Calculated properties

According to DD-PBE0 on HSE06 geometries, the (As_C + C_i) complex in cubic diamond (C) (charge 0, spin 1/2, about Cs symmetry, nucleus: C with 3 C at 1.33 to 1.45 Å and 1 As at 2.01 Å, part of the defect, 1.33 Å from the atom with the most spin) (remark: its atoms moved far from the named sites) has an isotropic ¹³C hyperfine coupling a of -24.2 MHz, an axial ¹³C hyperfine coupling b (A∥ = a + 2b) of -2.20 MHz and a net spin on the atom (in its Voronoi cell) of 0.002 electrons.

According to PBEsol on HSE06 geometries, the (B_Si + Mg_Si) complex in 4H-SiC (space group P63mc, no. 186) (4H polytype, charge +1, spin 1, on the quasi-cubic site of Si and the quasi-cubic site of Si, about C1 symmetry, nucleus: C with 3 Si at 1.86 to 1.87 Å and 1 Mg at 2.19 Å, 3.37 Å from the atom with the most spin) has an isotropic ¹³C hyperfine coupling a of 13.3 MHz, an axial ¹³C hyperfine coupling b (A∥ = a + 2b) of 13.6 MHz and a net spin on the atom (in its Voronoi cell) of 0.309 electrons.